First-principles data

We ran LAK on a neutral Ne interstitial in Mg3Pt3In2 (P63/mcm) (32-atom cell) and found that its near-Fermi-level density of states (DOS, window half-width ≈ 0.4 eV) is 0.310 states/eV per atom.
When a Sb(Sn) center in Ba2Sr3Ga5Sn (#187) (site fraction 1/4) is calculated with HSE06 (remark: doubtful), the near-Fermi-level density of states (DOS, window half-width ≈ 0.4 eV) is 0.220 states/eV per atom.
When InAl3N2P2 (P3m1) is calculated with LDA, the near-Fermi-level density of states (DOS, window half-width ≈ 0.4 eV) is 0.107 states/eV per atom.
We ran r²SCAN on an As(Co) center (6-fold site) in Hf4Co7Ge6 (#229) (site fraction 1/14) and found that its near-Fermi-level density of states (DOS, window half-width ≈ 0.4 eV) is 0.510 states/eV per atom, its spin polarization near E_F is -13.84 %, its total spin magnetic moment of the cell is 16.77 Bohr magnetons and its largest atomic spin magnetic moment is 1.384 Bohr magnetons.
We ran r²SCAN on Mo2VSe6 (Cm) and found that its near-Fermi-level density of states (DOS, window half-width ≈ 0.4 eV) is 0.240 states/eV per atom, its spin polarization near E_F is -23.93 % and its largest atomic spin magnetic moment is 0.824 Bohr magnetons.
We ran HSE03 on a Zr(Ti) center in Ti2In5 (#127) (site fraction 1/8) and found that its near-Fermi-level density of states (DOS, window half-width ≈ 0.4 eV) is 0.536 states/eV per atom.
When Pb substituting for Sn in TiSnTaSe6 (P3m1) (1 in 4) is calculated with rVV10, the near-Fermi-level density of states (DOS, window half-width ≈ 0.4 eV) is 0.452 states/eV per atom.
We ran PBEsol on Ag3VF8 (#21) and found that its near-Fermi-level density of states (DOS, window half-width ≈ 0.4 eV) is 0.519 states/eV per atom.
When Co2IrCu3Al3 (Fmm2) is calculated with r²SCAN, the near-Fermi-level density of states (DOS, window half-width ≈ 0.4 eV) is 0.505 states/eV per atom and the mixing energy relative to CoCuAl and IrCuAl in the I4mm structure is 2.596 meV atom⁻¹.
We ran PBEsol on CrPd3 (Pm-3m) and found that its near-Fermi-level density of states (DOS, window half-width ≈ 0.4 eV) is 1.249 states/eV per atom, its spin polarization near E_F is 52.43 %, its largest atomic spin magnetic moment is 2.708 Bohr magnetons, its magneto-crystalline anisotropy energy per atom (positive values indicate an easy axis) is 0.000 meV atom⁻¹, its magnetocrystalline anisotropy energy density (positive for an easy axis) is 0.000 MJ/m³ and its orbital moment m_orb of the most strongly magnetic element is 0.023 Bohr magnetons.
We ran r²SCAN on Mn substituting for Ti in TiV3In2C2 (P3m1) (1 in 4) and found that its near-Fermi-level density of states (DOS, window half-width ≈ 0.4 eV) is 0.570 states/eV per atom, its spin polarization near E_F is -1.05 %, its total spin magnetic moment of the cell is 3.36 Bohr magnetons and its largest atomic spin magnetic moment is 2.961 Bohr magnetons.
When PdAl3 (#62) is calculated with BEEF-vdW, the near-Fermi-level density of states (DOS, window half-width ≈ 0.4 eV) is 0.255 states/eV per atom.
When a La(Y) center (20-fold site) in YCuAl2 (#12) (site fraction 1/9) is calculated with r²SCAN, the near-Fermi-level density of states (DOS, window half-width ≈ 0.4 eV) is 0.496 states/eV per atom.
We ran BEEF-vdW on ScCoCuIn (#216) and found that its near-Fermi-level density of states (DOS, window half-width ≈ 0.4 eV) is 0.727 states/eV per atom, its spin polarization near E_F is -13.59 % and its largest atomic spin magnetic moment is 0.590 Bohr magnetons.
When a Cd(Al) center (next to 6 Al and 6 V) in V2Al3 (#83) (site fraction 1/18) is calculated with r²SCAN, the near-Fermi-level density of states (DOS, window half-width ≈ 0.4 eV) is 0.631 states/eV per atom.
When an As(P) center (6-fold site) in Mo2P3 (#187) (site fraction 1/21) is calculated with HSE06, the near-Fermi-level density of states (DOS, window half-width ≈ 0.4 eV) is 0.157 states/eV per atom.
When a neutral Ge vacancy (5-fold site) in Sr2Pt4AlGe3 (P-4m2) (30-atom cell) is calculated with r2SCAN+D3(BJ)+SOC, the near-Fermi-level density of states (DOS, window half-width ≈ 0.4 eV) is 0.472 states/eV per atom.
We ran LDA on Ni5Ru3 (#38) and found that its near-Fermi-level density of states (DOS, window half-width ≈ 0.4 eV) is 1.577 states/eV per atom.
We ran HSE06 on a Vac(V)^0 center in Ti2VC2 (#12) (30-site supercell) (remark: doubtful: the average over energy may be far from the value at the Fermi level itself, and can even change the other way) and found that its near-Fermi-level density of states (DOS, window half-width ≈ 0.4 eV) is 0.366 states/eV per atom.
When W2TiMoSe8 (Pmm2) is calculated with GFN1-xTB (tight binding) (remark: doubtful: it relaxed to a cell whose proportions differ from the given one's by over 8%), the near-Fermi-level density of states (DOS, window half-width ≈ 0.4 eV) is 0.431 states/eV per atom.
We ran r2SCAN+SOC on a V(Ga)^0 center (4-fold site) in SrPtNiGa2 (#129) (30-site supercell) and found that its near-Fermi-level density of states (DOS, window half-width ≈ 0.4 eV) is 0.495 states/eV per atom.
When Sc7Co2Se2 (#44) is calculated with PBEsol, the near-Fermi-level density of states (DOS, window half-width ≈ 0.4 eV) is 0.866 states/eV per atom, the G_VRH is 42.76 GPa, the Hill Young's modulus E_H is 110.6 GPa, the Poisson's ratio (Voigt–Reuss–Hill average) is 0.293, the polycrystalline P-wave velocity is 5.547 km/s and the transverse wave speed c_T in a polycrystalline solid is 3.000 km/s.
We ran HSE06 on Hf6Co4Si3Ge3 (Amm2) and found that its near-Fermi-level density of states (DOS, window half-width ≈ 0.4 eV) is 0.463 states/eV per atom and its mixing energy relative to Hf3Co2Si3 and Hf3Co2Ge3 in the Cmcm structure is 14.49 meV atom⁻¹.
We ran r²SCAN on P substituting for B in YB6 (Pm-3m) (1 in 48) and found that its near-Fermi-level density of states (DOS, window half-width ≈ 0.4 eV) is 0.130 states/eV per atom.